Calculated properties

[DFT (r2SCAN)] CaPt2Al4 in Pnma: average partial charge on calcium by Bader partitioning = 1.32 e, average partial charge on platinum by Bader partitioning = -3.77 e, average partial charge on aluminum by Bader partitioning = 1.56 e
[r2SCAN+rVV10] orthorhombic C₂H₈NO₃P in P2₁2₁2₁: average partial charge on carbon by Bader partitioning = -0.16 e, average partial charge on hydrogen by Bader partitioning = 0.30 e, average partial charge on phosphorus by Bader partitioning = 3.66 e, average partial charge on oxygen by Bader partitioning = -1.52 e, average partial charge on nitrogen by Bader partitioning = -1.17 e
[DFT (r2SCAN)] Ti3Zn2N in P4132: average partial charge on titanium by Bader partitioning = 1.24 e, average partial charge on zinc by Bader partitioning = -0.92 e, average partial charge on nitrogen by Bader partitioning = -1.89 e
[DFT (r2SCAN)] monoclinic Hf₂Ta₄Ga₃C₃ in C2/c: average partial charge on hafnium by Bader partitioning = 1.66 e, average partial charge on tantalum by Bader partitioning = 1.33 e, average partial charge on gallium by Bader partitioning = -0.82 e, average partial charge on carbon by Bader partitioning = -2.07 e
[DFT (r2SCAN)] orthorhombic LaNi₂PtB in Imma: average partial charge on lanthanum by Bader partitioning = 1.60 e, average partial charge on nickel by Bader partitioning = -0.22 e, average partial charge on platinum by Bader partitioning = -1.01 e, average partial charge on boron by Bader partitioning = -0.15 e
[DFT (r2SCAN)] tetragonal PmSmO₂Cl₂ in P4mm: average partial charge on promethium by Bader partitioning = 2.17 e, average partial charge on samarium by Bader partitioning = 2.17 e, average partial charge on oxygen by Bader partitioning = -1.38 e, average partial charge on chlorine by Bader partitioning = -0.80 e
[r2SCAN+rVV10] C10H21NO7Zn in P-1: average partial charge on nitrogen by Bader partitioning = -1.11 e, average partial charge on hydrogen by Bader partitioning = 0.13 e, average partial charge on zinc by Bader partitioning = 1.36 e, average partial charge on carbon by Bader partitioning = 0.57 e, average partial charge on oxygen by Bader partitioning = -1.24 e
[DFT (r2SCAN)] monoclinic K₄LiReO₆ in C2/m: average partial charge on potassium by Bader partitioning = 0.83 e, average partial charge on lithium by Bader partitioning = 0.91 e, average partial charge on rhenium by Bader partitioning = 3.10 e, average partial charge on oxygen by Bader partitioning = -1.22 e